r²SCAN run on ThP in Fm-3m finished: mean Bader basin volume (Th) = 22.8 Å³, mean Bader basin volume (P) = 27.8 Å³
r²SCAN run on Rb₇Au₅H₂ in Immm finished: mean Bader basin volume (Rb) = 29.7 Å³, mean Bader basin volume (Au) = 46.2 Å³, mean Bader basin volume (H) = 10.5 Å³
r2SCAN+rVV10 run on RbKGeI₄ in I4mm finished: mean Bader basin volume (Rb) = 31.6 Å³, mean Bader basin volume (K) = 25.5 Å³, mean Bader basin volume (Ge) = 18.1 Å³, mean Bader basin volume (I) = 53.4 Å³
r²SCAN run on Y2Zn17 in R-3m finished: mean Bader basin volume (Y) = 16.4 Å³, mean Bader basin volume (Zn) = 15.3 Å³
r²SCAN run on Hf6CoPt2 in Amm2 finished: mean Bader basin volume (Hf) = 16.3 Å³, mean Bader basin volume (Co) = 19.8 Å³, mean Bader basin volume (Pt) = 27.1 Å³
r2SCAN+U run on CsTl2PuBr6 in P21/c finished: mean Bader basin volume (Cs) = 40.7 Å³, mean Bader basin volume (Tl) = 34.8 Å³, mean Bader basin volume (Pu) = 21.6 Å³, mean Bader basin volume (Br) = 42.3 Å³
r2SCAN+rVV10 run on chalcopyrite LiInSe₂ finished: mean Bader basin volume (Li) = 3.7 Å³, mean Bader basin volume (In) = 21.0 Å³, mean Bader basin volume (Se) = 39.3 Å³
r²SCAN run on K2TcO4 in C2/m finished: mean Bader basin volume (K) = 19.6 Å³, mean Bader basin volume (Tc) = 12.7 Å³, mean Bader basin volume (O) = 18.4 Å³
r²SCAN run on Ti₂PtAu in P4/mmm finished: mean Bader basin volume (Ti) = 10.4 Å³, mean Bader basin volume (Pt) = 21.5 Å³, mean Bader basin volume (Au) = 22.1 Å³
r²SCAN run on Zr₂Rh₂Ge in C2/c finished: mean Bader basin volume (Zr) = 14.1 Å³, mean Bader basin volume (Rh) = 20.1 Å³, mean Bader basin volume (Ge) = 18.5 Å³
r2SCAN+rVV10 run on C₂₈H₂₈N₄O₂S₂ in P1̄ finished: mean Bader basin volume (C) = 10.4 Å³, mean Bader basin volume (H) = 6.1 Å³, mean Bader basin volume (O) = 13.2 Å³, mean Bader basin volume (N) = 14.9 Å³, mean Bader basin volume (S) = 31.2 Å³
r²SCAN run on Ba4CuNb3O12 in Im-3m finished: mean Bader basin volume (Ba) = 21.8 Å³, mean Bader basin volume (Cu) = 10.6 Å³, mean Bader basin volume (Nb) = 9.0 Å³, mean Bader basin volume (O) = 12.9 Å³
r²SCAN run on Sc₈CuTe₃ in Pm finished: mean Bader basin volume (Sc) = 16.8 Å³, mean Bader basin volume (Cu) = 32.3 Å³, mean Bader basin volume (Te) = 36.7 Å³
r2SCAN+rVV10 run on C₃H₅AgOS₂ in P2₁/c finished: mean Bader basin volume (Ag) = 20.3 Å³, mean Bader basin volume (H) = 6.2 Å³, mean Bader basin volume (C) = 8.6 Å³, mean Bader basin volume (O) = 12.8 Å³, mean Bader basin volume (S) = 24.5 Å³
r²SCAN run on Ca₃MgZn in Cmcm finished: mean Bader basin volume (Ca) = 19.6 Å³, mean Bader basin volume (Mg) = 46.5 Å³, mean Bader basin volume (Zn) = 47.9 Å³
r²SCAN run on PdAu₅Zn₆ in Immm finished: mean Bader basin volume (Pd) = 17.2 Å³, mean Bader basin volume (Au) = 19.8 Å³, mean Bader basin volume (Zn) = 11.3 Å³
r²SCAN run on Ni₂Pt₄Cu₃ in C2/m finished: mean Bader basin volume (Ni) = 10.2 Å³, mean Bader basin volume (Pt) = 16.7 Å³, mean Bader basin volume (Cu) = 10.3 Å³
r2SCAN+U run on Cs2Np2(PO4)F7 in P21/c finished: mean Bader basin volume (Cs) = 34.7 Å³, mean Bader basin volume (Np) = 15.2 Å³, mean Bader basin volume (P) = 2.8 Å³, mean Bader basin volume (O) = 15.8 Å³, mean Bader basin volume (F) = 13.8 Å³
r²SCAN run on Sr₄Nb₃O₁₀(PO₄) in P1 finished: mean Bader basin volume (Sr) = 16.8 Å³, mean Bader basin volume (Nb) = 9.2 Å³, mean Bader basin volume (P) = 2.8 Å³, mean Bader basin volume (O) = 14.5 Å³
r²SCAN run on Lu2In in P63/mmc finished: mean Bader basin volume (Lu) = 19.8 Å³, mean Bader basin volume (In) = 38.2 Å³
r²SCAN run on MgTi₄SnC₂ in P6̄m2 finished: mean Bader basin volume (Mg) = 11.5 Å³, mean Bader basin volume (Ti) = 14.0 Å³, mean Bader basin volume (Sn) = 25.6 Å³, mean Bader basin volume (C) = 14.0 Å³
r²SCAN run on Ti₈MnGe₂ in Immm finished: mean Bader basin volume (Ti) = 13.0 Å³, mean Bader basin volume (Mn) = 21.5 Å³, mean Bader basin volume (Ge) = 24.9 Å³
r²SCAN run on Cu₃Pt₃Se₈ in R3̄m finished: mean Bader basin volume (Cu) = 14.4 Å³, mean Bader basin volume (Pt) = 17.7 Å³, mean Bader basin volume (Se) = 24.8 Å³
r²SCAN run on Y₃CrS₆ in Pnnm finished: mean Bader basin volume (Y) = 14.1 Å³, mean Bader basin volume (Cr) = 10.0 Å³, mean Bader basin volume (S) = 24.7 Å³
r²SCAN run on β-Bi₂O₃ finished: mean Bader basin volume (Bi) = 21.2 Å³, mean Bader basin volume (O) = 14.8 Å³
r²SCAN run on Ca₂Ge(PO₄)₂·2H₂O in P1̄ finished: mean Bader basin volume (Ca) = 11.9 Å³, mean Bader basin volume (Ge) = 14.5 Å³, mean Bader basin volume (H) = 1.5 Å³, mean Bader basin volume (P) = 2.8 Å³, mean Bader basin volume (O) = 15.1 Å³
r2SCAN+U run on Fr₂NiF₅ in P4/mmm finished: mean Bader basin volume (Fr) = 38.4 Å³, mean Bader basin volume (Ni) = 7.2 Å³, mean Bader basin volume (F) = 14.7 Å³
r2SCAN+U run on KTi₈O₁₆ in P1̄ finished: mean Bader basin volume (K) = 21.0 Å³, mean Bader basin volume (Ti) = 7.0 Å³, mean Bader basin volume (O) = 13.9 Å³
r2SCAN+rVV10 run on C₃H₄CuN₃S in P2₁/c finished: mean Bader basin volume (Cu) = 13.4 Å³, mean Bader basin volume (C) = 8.0 Å³, mean Bader basin volume (N) = 11.1 Å³, mean Bader basin volume (H) = 5.6 Å³, mean Bader basin volume (S) = 24.3 Å³
r²SCAN run on Hf₄AuIn in P4/mmm finished: mean Bader basin volume (Hf) = 18.6 Å³, mean Bader basin volume (Au) = 24.2 Å³, mean Bader basin volume (In) = 26.6 Å³
r2SCAN+rVV10 run on Ge2TeS2 in Cc finished: mean Bader basin volume (Ge) = 19.6 Å³, mean Bader basin volume (Te) = 44.1 Å³, mean Bader basin volume (S) = 32.4 Å³
r²SCAN run on Ba2AlSn2F11 in P32 finished: mean Bader basin volume (Ba) = 25.4 Å³, mean Bader basin volume (Al) = 3.0 Å³, mean Bader basin volume (Sn) = 23.2 Å³, mean Bader basin volume (F) = 15.0 Å³